{"formula": "transition state of the gas-phase ligand exchange Ru(C2H5)Cp(CO)2 + Al(CH3)3 → Ru(C2H5)(CH3)(CO)2 + Al(CH3)2Cp", "case": "step 1 of 2 on the singlet surface", "xc": "ωB97X-V", "abs(ν_imag) [1/cm]": 121, "net Hirshfeld charge on the first reactant moiety [e]": 0.19}
{"formula": "transition state of the gas-phase ligand exchange MoOCl4 + Al(N(CH3)2)3 → MoO(N(CH3)2)Cl3 + Al(N(CH3)2)2Cl", "case": "on the singlet surface", "xc": "ωB97X-V", "abs(ν_imag) [1/cm]": 37, "net Hirshfeld charge on the first reactant moiety [e]": 0.02}
{"formula": "saddle point for the gas-phase RuF5 + SiHCl3 → Ru(SiCl3)F4 + HF silylation reaction", "case": "on the quartet potential energy surface", "xc": "ωB97X-D3(BJ)", "abs(ν_imag) [1/cm]": 1365, "Ru–H distance for the extra bond between the two reactants [Å]": 1.80, "Mayer bond order of the additional Ru–H bond between the two reactants": 0.25, "net Hirshfeld charge on the first reactant moiety [e]": -0.21, "spin density summed over the first reactant's atoms": 2.99}
{"formula": "transition state for the protolysis reaction TiI4 + CH3C(O)OH → Ti(CH3C(O)O)I3 + HI in the gas phase", "case": "on the singlet surface", "xc": "ωB97X-D3(BJ)", "abs(ν_imag) [1/cm]": 116, "net Hirshfeld charge on the first reactant moiety [e]": 0.01}